DFT results

According to r2SCAN, C6H15CdN9O3 [Cc] has a r²SCAN bandgap excluding SOC of 4.70 eV.
At the r2SCAN+rVV10 level, orthorhombic HgYRbS₃ [Cmcm, No. 63] shows a mh* (∥ a) of 0.88 m₀, an effective hole mass parallel to b of 1.8 m₀ and a hole eff. mass (c direction) of 2.1 m₀.
At the r2SCAN level, EuPt4In [F-43m] shows an unsigned on-site spin magnetic moment (Eu, w/ SOC) of 6.61 Bohr magnetons and a total spin magnetization with SOC of 6.53 μB per formula unit.
At the r2SCAN level, cubic SnAgPtPd [F4̄3m, No. 216] shows a Fermi-level density of states of 0.37 per eV per atom.
At the r2SCAN+U level, Na2FeCl2F4 [C2/m] shows an E(VB) − E(VB−1) in the spin channel of the valence-band maximum of 0.31 eV.
According to r2SCAN+U shifted to the HSE06 gap, orthorhombic Ga₂CoTeO₈ [Cmmm, No. 65] has a real part of the refractive index for E ∥ a at 589 nm of 2.79, an index of refraction for b-polarized light (589 nm) of 2.21 and a real part of the refractive index for E ∥ c at 589 nm of 2.43.
According to r2SCAN, hexagonal PtRuMg₄Ge₂ [P6̄m2, No. 187] has a CIELAB lightness L* of 75, a CIELAB red-green coordinate a* of 1, a b* of 1 and a metric chroma C*ab of 1.
According to r2SCAN+SOC, orthorhombic PtRb₂Te₂ [Immm, No. 71] has a spin-splitting energy ΔE (VB) of 0.00 meV, a spin-splitting coefficient αVB of 0.00 eV Å, a spin-orbit-induced spin splitting in the conduction band of 0.00 meV and a CB spin-splitting coefficient α of 0.00 eV Å.
According to r2SCAN, trigonal Hg₂LiCs₃F₉ [P3̄m1, No. 164] has a total DOS at the Fermi energy calculated with SOC of 0.18 per eV per atom.
At the r2SCAN level, Sc5P3 [P63/mcm] shows a number of interstitial electrons per formula unit of 0.33.
According to r2SCAN+rVV10, GaH2P3O10·2H2O [P2/c] has a number of electrons in occupied 3p states per P atom of 1.1, a centre of gravity of the occupied P 3p states with respect to the top of the valence band of -5.43 eV, a number of electrons in occupied 2p states per O atom of 5.0 and a centre of gravity of the occupied O 2p states with respect to the top of the valence band of -2.84 eV.
At the r2SCAN level, tetragonal InAg₄ [I4/m, No. 87] shows a reflectance at 450 nm of 67 %, a reflectance at 550 nm of 70 %, a reflectance at 633 nm of 80 % and a reflectance at 650 nm of 83 %.
According to r2SCAN+U, SrCa7Mn5Ti3O23 [P1] has a second-order elastic constant C45 of -0.3 GPa, a second-order elastic constant C46 of 4.6 GPa and a second-order elastic constant C56 of 0.3 GPa.
At the r2SCAN level, orthorhombic Cu₄Sr₃Ge₄ [Immm, No. 71] shows a ΔEf of -0.44 eV/atom.
At the r2SCAN level, tetragonal GeP [I4mm] shows a width of the hyperbolic region of 0.70 eV and a ⟨ε2^inter⟩ (800–2500 nm) of 1.3.
According to r2SCAN, tetragonal Fe₅TaZr₄ [P4/mmm, No. 123] has a G of 60.5 GPa, an E-modulus of 160 GPa, a Poisson's coefficient ν of 0.32, a ρ_calc of 8.70 g/cm3, a bulk modulus −V(∂P/∂V) of 148 GPa and an elastic anisotropy (universal index) of 0.84.